First-principles data

* Pd₃Te (space group No. 82): r2SCAN meta-GGA net magnetic moment μ 0.00 Bohr magnetons per atom
* β-lithium gallium oxide: r2SCAN meta-GGA net magnetic moment μ 0.00 Bohr magnetons per atom
* Pd5Ge (space group C2/m): r²SCAN+rVV10 net magnetic moment μ 0.00 Bohr magnetons per atom
* olivine-type Mn2SiS4 (space group Pnma): HSEsol net magnetic moment μ 0.00 Bohr magnetons per atom
* Ba8Pt5 (space group Amm2): r2SCAN meta-GGA net magnetic moment μ 0.00 Bohr magnetons per atom
* cadmium orthogermanate (space group No. 148): r2SCAN meta-GGA net magnetic moment μ 0.00 Bohr magnetons per atom
* CuScSeS (space group P3m1): r2SCAN meta-GGA net magnetic moment μ 0.00 Bohr magnetons per atom
* zircon-type ScVO4 (space group I41/amd): r²SCAN+U net magnetic moment μ 0.00 Bohr magnetons per atom
* zirconium disilicide (space group No. 70): r2SCAN meta-GGA net magnetic moment μ 0.00 Bohr magnetons per atom
* Ca3Mg4Sn4 (space group Immm): r2SCAN meta-GGA net magnetic moment μ 0.00 Bohr magnetons per atom
* CsAuSiS₃ (space group No. 12): r²SCAN+rVV10 net magnetic moment μ 0.00 Bohr magnetons per atom
* calcium pyroniobate (space group No. 2): r2SCAN meta-GGA net magnetic moment μ 0.00 Bohr magnetons per atom
* Ag₂InGaSe₄ (space group No. 82): HSE06+D3 net magnetic moment μ 0.00 Bohr magnetons per atom
* RbLi₂BO₃ (space group No. 62): r²SCAN+rVV10 net magnetic moment μ 0.00 Bohr magnetons per atom
* SmAsTe (space group No. 62): r²SCAN+rVV10 (remark: 4f moments left out) net magnetic moment μ 0.00 Bohr magnetons per atom
* Fe₇Ga (space group No. 139): r²SCAN+rVV10 net magnetic moment μ 2.21 Bohr magnetons per atom